Calculated properties

LDA run on W2Te3Se in Cm (remark: doubtful: it includes the strain energy of another functional's geometry) finished: energy of mixing from WSe2 and WTe2 in the P63/mmc structure = 13.72 meV/atom